DFT results

At the r2SCAN level, ScVNiAl (space group F-43m) shows a ρ$_{calc}$ of 5.01 g/cm^3, a cohesive energy of the solid of 4.64 eV/atom and an electronic density of states at the Fermi level N(E$_F$) of 0.04 per eV per atom. According to r²SCAN+rVV10, LiMo3NS5 (space group Cm) has a ρ$_{calc}$ of 4.80 g/cm^3, an E$_{hull}$ (compound itself excluded from the hull) of 29 meV atom⁻¹ and a cohesive energy of the solid of 4.96 eV/atom. According to r²SCAN+rVV10, Y$_2$AsI$_2$ (space group P$\bar{3}$m1, No. 164) has a ρ$_{calc}$ of 5.33 g/cm^3, an E$_{hull}$ (compound itself excluded from the hull) of -93 meV atom⁻¹, a cohesive energy of the solid of 4.66 eV/atom and an electronic density of states at the Fermi level N(E$_F$) of 0.29 per eV per atom. At the r2SCAN level, PtMn$_2$ (space group Pnma, No. 62) shows a ρ$_{calc}$ of 11.51 g/cm^3, an E$_{hull}$ (compound itself excluded from the hull) of 3 meV atom⁻¹, a cohesive energy of the solid of 4.61 eV/atom and an electronic density of states at the Fermi level N(E$_F$) of 0.38 per eV per atom. At the r2SCAN level, Be$_2$Nb$_3$TaB$_2$ (space group Pmm2, No. 25) shows a ρ$_{calc}$ of 8.47 g/cm^3, a cohesive energy of the solid of 6.41 eV/atom and an electronic density of states at the Fermi level N(E$_F$) of 0.42 per eV per atom. According to r2SCAN, Ta2WGeC (space group Cmcm) has a ρ$_{calc}$ of 14.63 g/cm^3, an E$_{hull}$ (compound itself excluded from the hull) of 101 meV atom⁻¹, a cohesive energy of the solid of 7.40 eV/atom and an electronic density of states at the Fermi level N(E$_F$) of 0.51 per eV per atom. At the r²SCAN+rVV10 level, Be$_3$LaAs$_3$ (space group P6$_3$/mmc, No. 194) shows a ρ$_{calc}$ of 4.95 g/cm^3, an E$_{hull}$ (compound itself excluded from the hull) of 108 meV atom⁻¹, a cohesive energy of the solid of 4.16 eV/atom and an electronic density of states at the Fermi level N(E$_F$) of 0.04 per eV per atom. At the r²SCAN+U level, Cs13Fe4O17 (space group P1) shows a ρ$_{calc}$ of 4.60 g/cm^3 and an E$_{hull}$ (compound itself excluded from the hull) of 29 meV atom⁻¹. At the r²SCAN+U level, CrCa$_2$O$_3$ (space group Immm, No. 71) shows a ρ$_{calc}$ of 3.90 g/cm^3. According to PBE, TaAuCs$_2$Se$_4$ (space group Fddd, No. 70) has a ρ$_{calc}$ of 5.44 g/cm^3, an E$_{hull}$ (compound itself excluded from the hull) of -28 meV atom⁻¹ and a cohesive energy of the solid of 3.84 eV/atom. According to r2SCAN, Rb2Nb2F11 (space group I4/mmm) has a ρ$_{calc}$ of 3.32 g/cm^3 and a cohesive energy of the solid of 4.88 eV/atom. At the r2SCAN level, CrFeMnO$_4$ (space group Imma, No. 74) shows a ρ$_{calc}$ of 5.08 g/cm^3 and a cohesive energy of the solid of 5.32 eV/atom. According to r²SCAN+D4, GeBr$_3$ (space group C2/m, No. 12) has a ρ$_{calc}$ of 3.65 g/cm^3 and an E$_{hull}$ (compound itself excluded from the hull) of -5 meV atom⁻¹. At the r²SCAN+rVV10 level, Ti$_2$NiN$_3$ (space group P$\bar{3}$m1, No. 164) shows a ρ$_{calc}$ of 5.85 g/cm^3, a cohesive energy of the solid of 6.15 eV/atom and an electronic density of states at the Fermi level N(E$_F$) of 0.34 per eV per atom. According to r2SCAN, Li3VO4 (space group Pmn21) has a ρ$_{calc}$ of 2.68 g/cm^3, an E$_{hull}$ (compound itself excluded from the hull) of -155 meV atom⁻¹ and a cohesive energy of the solid of 5.14 eV/atom. Measurements on LaGaO3 (Pnma) find a density of 7.208 g/cm³ (perovskite, from unit-cell volume). At the PBE level, orthorhombic perovskite lanthanum gallate shows a ρ$_{calc}$ of 6.97 g/cm^3, an E$_{hull}$ (compound itself excluded from the hull) of 33 meV atom⁻¹ and a cohesive energy of the solid of 5.89 eV/atom.